First-principles data

## In3PAs2 (space group I-4m2)
HSE06 results
remark: doubtful: it includes the strain energy of another functional's geometry
ΔE relative to the C2221 configuration: 1.662 meV atom⁻¹